[MACE-MPA-0 (machine-learned potential)] rutile SnO2 (#136): energy relative to the C2/c phase = -267.8 meV atom⁻¹
[rigid-ion Morse (force field)] ordered Ba0.5Sr0.5TiO3 (#38) (remark: doubtful): average volume per atom = 12.5 Å^3/atom